Simulation summary

We ran optB88-vdW on a sheet of GeSb2SeTe3 (+1% biaxial strain in its plane) (remark: doubtful) and found that its electron affinity (EA) is 4.38 eV.

When orthorhombic HfTa₂VSi₄ (Pmm2, orthorhombic) is calculated with GGA-PBEsol, the atomic volume is 15.5 Å³ per atom.

When KTlBr2 (P-3m1) is calculated with GW (G0W0@PBE), the calculated band gap is 5.07 eV.

When rhombohedral InF₃ (indium fluoride) (R-3c, rhombohedral) is calculated with r2SCAN meta-GGA, the lowest zone-center optical phonon frequency (negative if imaginary) is 118.4 cm-1.